Simulation summary

Calculations on an O monovacancy close to the am-Al₂O₃/beta-Ga₂O₃(2̄01) heterointerface (at a depth of 1.1 Å in amorphous Al₂O₃ from interface 1) with TASK (remark: one site in one model; a lower structure may be missing; the same calculation in HSE06 missed its lab check) yield a charge transition level (CTL) +2/0 with the β-Ga₂O₃ VBM set to zero of 3.05 eV.